Calculated properties

PBEsol ΔSCF on r²SCAN+rVV10 geometries gives a surface Ru atom (bonded to 12 Ru; 3.0 Å below the surface's top heavy atom; one of 8 alike) of bare (10-10)-oriented ruthenium surface a core-level Ru 3d5/2 binding energy (from the Fermi level, calibrated to one measured line) of 280.07 eV and a core-level Ru 3d5/2 binding-energy shift (relative to the substrate's own line) of 0.08 eV.